{"compound": "GeHfO3", "space_group": "Pm-3m", "system": "at 3 GPa", "method": "r2SCAN meta-GGA", "remark": "doubtful", "mh* (harmonic average over directions) [mₑ]": 1.639}